DFT results

When the (3 1 2) tetragonal indium selenide In₄Se surface in #87 is calculated with r2SCAN+rVV10, the surface energy σ is 0.46 J/m².
We ran r2SCAN+rVV10 on the (1 0 0) tetragonal gold aluminum telluride AuAlTe₂ surface in #122 and found that its surface energy σ is 0.35 J/m².
When the (102) surface of ThNiCuSi2 in I-4m2 (no spin) is calculated with DFT (PBEsol), the surface energy σ is 1.83 J/m².
When the (1 0 1̄) monoclinic calcium chromium rhenium oxide Ca₂CrRe₂O₁₂ surface in #15 (nonmagnetic calculation) is calculated with r2SCAN meta-GGA, the surface energy σ is 0.31 J/m².
We ran r2SCAN+rVV10 on the (1 0 0) cubic ordered Cd₀.₇₅Zn₀.₂₅Se surface in #215 and found that its surface energy σ is 0.61 J/m².
We ran r2SCAN meta-GGA on the (3 3 1) surface plane of cubic LiNi₂Al intermetallic in #225 and found that its surface energy σ is 1.73 J/m².
We ran r2SCAN meta-GGA on the (011̄2) trigonal cobalt rhodium oxide Co₄Rh₂O₉ surface in #165 (nonmagnetic calculation) and found that its surface energy σ is 1.71 J/m².
When the (1 1 2) surface plane of tetragonal ZrPd₂ intermetallic in #139 is calculated with r2SCAN meta-GGA, the surface energy σ is 1.73 J/m².
We ran r2SCAN meta-GGA on the (1 1 0) surface plane of cubic ErIrBe₄ intermetallic in #216 and found that its surface energy σ is 2.10 J/m².
When the (10-12) surface of LiLa3Y3Al3Te2Se12 in P3 is calculated with r2SCAN+rVV10 (remark: perhaps lowered by a distortion), the surface energy σ is 0.70 J/m².
When the (0 1 0) surface plane of orthorhombic TaPd₂ intermetallic in #71 is calculated with r2SCAN+rVV10, the surface energy σ is 2.52 J/m².
We ran r2SCAN+rVV10 on the (1 0 0) tetragonal AsHgNaS₄ surface in #82 and found that its surface energy σ is 0.33 J/m².